DFT results

With SCAN, we obtain for Ga₂AlAsNP (space group C222₁, no. 20) a mean electron mass of 0.12 electron masses.
Calculations on InGaO₃ (space group Cm, no. 8) with GGA-PBEsol yield a mean electron mass of 0.18 electron masses.